Simulation summary

Calculations on gaseous PbMe4 (name: tetramethyllead) with G0W0@ωB97X-D3(BJ)//ωB97X-D3(BJ) yield an electron binding energy of occupied level 1, numbered downward from the highest with degenerate levels taken together of 9.6 eV.
With G0W0@ωB97X-D3(BJ)//ωB97X-D3(BJ), we obtain for gaseous ScH(OMe)2 (name: hydridodimethoxoscandium) (remark: not checked against measurements) an electron binding energy of occupied level 1, numbered downward from the highest with degenerate levels taken together of 9.4 eV, an electron binding energy of occupied level 2, numbered downward from the highest with degenerate levels taken together of 10.6 eV, an electron binding energy of occupied level 3, numbered downward from the highest with degenerate levels taken together of 10.8 eV, an electron binding energy of occupied level 4, numbered downward from the highest with degenerate levels taken together of 14.9 eV, an electron binding energy of occupied level 5, numbered downward from the highest with degenerate levels taken together of 15.4 eV and an electron binding energy of occupied level 6, numbered downward from the highest with degenerate levels taken together of 15.4 eV.